| Formula | Case | Method | Remark | Zero-point energy correction to the activation energy for diffusion [eV] |
|---|---|---|---|---|
| an extra B atom in amorphous Ta36Si14N50 | mean over cells | r²SCAN | not checked against measurements; the glass itself settled at a site, which makes this unsure; the glass itself settled at a saddle, which makes this unsure; a most stable site has a host atom moved to another place, and a lower one may have been missed; a learned potential made the glass | -0.03 |